Calculated properties

Q: What does r²SCAN+SOC give for a neutral carbon-on-silicon antisite in monoclinic CGe3Si (space group #12) (vs. pure elements, 30 atoms/cell) (remark: doubtful: it includes the strain energy of another functional's geometry)?
A: The formation energy E_f is 0.81 eV.

Task: estimate the r²SCAN result for a neutral Cu vacancy (13-fold site) in Au4Cu3 (space group I4/mmm) (35-atom cell, Cu-rich).
Answer: formation energy E_f 0.57 eV

Q: What does r²SCAN give for a neutral manganese-on-magnesium antisite (site 2 of 2) in monoclinic MgMnO2 (space group #11) (vs. pure elements, 32 atoms/cell) (remark: doubtful: two programs disagree under PBEsol)?
A: The formation energy E_f is 2.24 eV.

Q: What does PET-OMat-S+D3(BJ) (machine-learned potential) give for a neutral arsenic-on-indium antisite in rhombohedral As7Ga4In3 (space group #146) (vs. pure elements, 28 atoms/cell)?
A: The formation energy E_f is 1.60 eV.